Calculated properties

tetratantalum hafnium pentacarbide (space group #87), S(C) defect (next to 2 Hf and 4 Ta), 1 of 15 replaced by DFT (r2SCAN) => lattice parameter along the a axis 7.171 angstrom, unit-cell parameter c 4.538 angstrom, average distance from the impurity site to the 6 nearest atoms 2.454 angstrom, volumetric strain based on volume per atom 2.941 %
Co₃GaAl₂ (space group #123), Pb(Ga) defect, 1 of 4 replaced by DFT (r2SCAN) => lattice parameter along the a axis 2.863 angstrom, unit-cell parameter c 8.689 angstrom, average distance from the impurity site to the 8 nearest atoms 2.577 angstrom, volumetric strain based on volume per atom 4.777 %
Sc₄SiAsS₂ (space group #10), Al(Si) defect, 1 of 4 replaced by DFT (r2SCAN) => lattice parameter along the a axis 6.567 angstrom, lattice constant b 3.761 angstrom, unit-cell parameter c 6.618 angstrom, average distance from the impurity site to the 6 nearest atoms 2.740 angstrom, volumetric strain based on volume per atom 0.367 %
KTiS₂ (space group #166) by DFT (r2SCAN) => lattice parameter along the a axis 3.602 angstrom, unit-cell parameter c 21.92 angstrom, mass density 3.056 g/cm³, average distance from each atom to its closest neighbor 2.644 angstrom, average distance from Ti to its 6 nearest neighbors 2.501 angstrom
Ta2Nb4Si5 (space group C2/c), Zr substituting for Ta, 1 in 8 by DFT (r2SCAN) => lattice parameter along the a axis 9.480 angstrom, lattice constant b 16.78 angstrom, unit-cell parameter c 5.227 angstrom, average distance from the impurity site to the 8 nearest atoms 2.677 angstrom, volumetric strain based on volume per atom 0.697 %
Ta₂WMoCo₈ (space group #156), Sc(Ta) defect (next to 12 Co, 3 Ta and 1 W), 1 of 6 replaced by DFT (r2SCAN) => lattice parameter along the a axis 4.743 angstrom, unit-cell parameter c 7.756 angstrom, average distance from the impurity site to the 16 nearest atoms 2.840 angstrom, volumetric strain based on volume per atom 0.244 %
Pd₃Au₂Al (space group #12) by DFT (r2SCAN) => lattice parameter along the a axis 4.172 angstrom, lattice constant b 12.54 angstrom, unit-cell parameter c 7.121 angstrom
Ti₄V₂C₃N₃ (space group #99), Fe(V) defect (next to 4 C and 2 N), 1 of 8 replaced by DFT-PBEsol => lattice parameter along the a axis 2.951 angstrom, unit-cell parameter c 12.69 angstrom, average distance from the impurity site to the 6 nearest atoms 2.101 angstrom, volumetric strain based on volume per atom -0.091 %
Ba₂CuN₂ (space group #139) by DFT (r2SCAN) => lattice parameter along the a axis 4.054 angstrom, unit-cell parameter c 12.99 angstrom
Hf₄ZrS₈Te₂, nanosheet by DFT (r2SCAN) => lattice parameter along the a axis 3.729 angstrom, lattice constant b 32.12 angstrom, distance between the outermost atomic planes 4.057 angstrom
Ag₂GeS₃ (space group #8), Te(S) defect (next to 2 Ag and 2 Ge), 1 of 18 replaced by hybrid DFT (HSE06) => lattice parameter along the a axis 7.096 angstrom, lattice constant b 11.99 angstrom, unit-cell parameter c 6.530 angstrom, average distance from the impurity site to the 4 nearest atoms 2.707 angstrom, volumetric strain based on volume per atom 2.023 %
Ca2RhNiGe2 (space group P-4m2), Ag substituting for Rh, 1 in 4 by DFT (r2SCAN) => lattice parameter along the a axis 4.227 angstrom, unit-cell parameter c 6.727 angstrom, average distance from the impurity site to the 4 nearest atoms 2.578 angstrom, volumetric strain based on volume per atom 1.737 %
Ca₇Mg₂N₆ (space group #12) by hybrid DFT (HSE06) => lattice parameter along the a axis 6.101 angstrom, lattice constant b 12.52 angstrom, unit-cell parameter c 6.389 angstrom
Zr₁₀AlSnSb₄ (space group #97), Cd(Sb) defect, 12.5% Cd doping by DFT (r2SCAN) => lattice parameter along the a axis 11.20 angstrom, unit-cell parameter c 5.597 angstrom, average distance from the impurity site to the 10 nearest atoms 3.080 angstrom, volumetric strain based on volume per atom 0.019 %
Mg3Au2Ag2 (space group C2/m), Zn substituting for Mg (next to 2 Ag, 6 Au and 6 Mg), 1 in 12 by DFT-PBEsol => lattice parameter along the a axis 7.913 angstrom, lattice constant b 4.569 angstrom, unit-cell parameter c 7.159 angstrom, average distance from the impurity site to the 14 nearest atoms 2.954 angstrom, volumetric strain based on volume per atom -1.025 %
La₂Ir₄GeAs₃ (space group #115) by DFT (r2SCAN) => lattice parameter along the a axis 4.283 angstrom, unit-cell parameter c 10.14 angstrom
MgHg2Zn3Te6 (space group P3m1), Al substituting for Hg (site 2 of 2), 1 in 8 by DFT (r2SCAN) => lattice parameter along the a axis 4.462 angstrom, unit-cell parameter c 22.02 angstrom, average distance from the impurity site to the 4 nearest atoms 2.650 angstrom, volumetric strain based on volume per atom -0.188 %
RhNi₅In₃Sn₃ (space group #25) by DFT (r2SCAN) => lattice parameter along the a axis 4.383 angstrom, lattice constant b 5.230 angstrom, unit-cell parameter c 9.126 angstrom
W₈Ir₈MnCo₁₅ (space group #8) by DFT (r2SCAN) => lattice parameter along the a axis 10.44 angstrom, lattice constant b 8.494 angstrom, unit-cell parameter c 9.200 angstrom
Ag₂HgSnS₂Se₂ (space group #5) by DFT (r2SCAN) => lattice parameter along the a axis 13.48 angstrom, lattice constant b 5.870 angstrom, unit-cell parameter c 5.903 angstrom
Ni₂AgIn (space group #164) by DFT (r2SCAN) => lattice parameter along the a axis 5.096 angstrom, unit-cell parameter c 8.729 angstrom, mass density 8.628 g/cm³, average distance from each atom to its closest neighbor 2.574 angstrom, shortest interatomic distance 2.548 angstrom
AgIn₂Te₃I (space group #8) by DFT-PBEsol => lattice parameter along the a axis 14.58 angstrom, lattice constant b 4.443 angstrom, unit-cell parameter c 7.818 angstrom, mass density 5.636 g/cm³, average distance from each atom to its closest neighbor 2.759 angstrom, angle between the a and c axes of the conventional cell 99.74 deg
Ta₂MoFe (space group #225) by DFT (r2SCAN) => lattice parameter along the a axis 6.265 angstrom, mass density 13.88 g/cm³, average distance from each atom to its closest neighbor 2.713 angstrom, shortest interatomic distance 2.713 angstrom
CsLiHgTe2 (space group I-4m2), Au substituting for Hg, 1 in 5 by DFT (r2SCAN) => lattice parameter along the a axis 4.623 angstrom, unit-cell parameter c 15.80 angstrom, average distance from the impurity site to the 4 nearest atoms 2.808 angstrom, volumetric strain based on volume per atom -1.657 %
Ba₆Mg₇ (space group #166) by DFT (r2SCAN) => lattice parameter along the a axis 6.814 angstrom, unit-cell parameter c 37.94 angstrom
SnPtSe4 (space group C2/m) by r2SCAN+rVV10 => lattice parameter along the a axis 13.41 angstrom, lattice constant b 3.774 angstrom, unit-cell parameter c 6.524 angstrom, mass density 7.168 g/cm³, average distance from each atom to its closest neighbor 2.555 angstrom, angle between the a and c axes of the conventional cell 117.9 deg
NaAcTe2 (space group R-3m) by DFT (r2SCAN) => lattice parameter along the a axis 4.772 angstrom, unit-cell parameter c 22.59 angstrom
MgPtP (space group #26), B(P) defect (site 1 of 2), 1 of 8 replaced by DFT (r2SCAN) => lattice parameter along the a axis 3.862 angstrom, lattice constant b 8.223 angstrom, unit-cell parameter c 6.262 angstrom, average distance from the impurity site to the 3 nearest atoms 2.205 angstrom, volumetric strain based on volume per atom -2.666 %
In2Ga6P3As5 (space group P1) by DFT (r2SCAN) => lattice parameter along the a axis 4.023 angstrom, lattice constant b 9.017 angstrom, unit-cell parameter c 10.66 angstrom
ordered Cd₀.₆₂₅Zn₀.₃₇₅Se (space group #8) by DFT (r2SCAN) => lattice parameter along the a axis 28.65 angstrom, lattice constant b 4.196 angstrom, unit-cell parameter c 7.286 angstrom
La2PdCu3Sn4 (space group C222), Ge substituting for Sn (site 2 of 3), 1 in 12 by DFT (r2SCAN) => lattice parameter along the a axis 6.405 angstrom, lattice constant b 6.416 angstrom, unit-cell parameter c 10.49 angstrom, average distance from the impurity site to the 4 nearest atoms 2.512 angstrom, volumetric strain based on volume per atom -1.198 %
La₈Rh₃Co (space group #166), Zr(La) defect (next to 3 Rh), 1 of 16 replaced by DFT (r2SCAN) => lattice parameter along the a axis 8.456 angstrom, unit-cell parameter c 17.64 angstrom, average distance from the impurity site to the 3 nearest atoms 2.643 angstrom, volumetric strain based on volume per atom -3.813 %